HSE06 ΔSCF on r2SCAN+rVV10 geometries run on HfO2 (amorphous, 6.7 surface F per nm²), surface Hf atom (bonded to 4 O and F, and to 2 F of the adsorbate; 3.3 Å below the adsorbate-free surface's top heavy atom) beside reacted NF3 (split into NO (with O from the slab, with no bond to the surface) and 3 × F (on Hf)), adsorbed at an areal density of 0.84/nm² (remark: its lab check passed, but had no case like this; one small patch, and a learned potential made the glass; the surface is metastable, as it has a lower form; other products may be lower; less sure for a transition metal in a compound) finished: Hf 4f7/2 core-level shift with respect to the substrate line = 0.38 eV